Computed values

## a-InGaZnO4 obtained at a quenching rate of 3 K ps⁻¹, O atom (bonded to 3 In and 1 Zn; 3.22 Å from the defect) at interstitial H (charge +1; as a hydroxyl; nearest metals Ga at 2.5 Å, Ga at 2.5 Å, In at 2.7 Å, In at 2.7 Å and In at 3.0 Å)
r²SCAN results
remark: such values missed their lab check; a learned potential made the glass; the sign means little, as η is near 1
¹⁷O C_Q: 2.59 MHz
electric field gradient asymmetry parameter: 0.95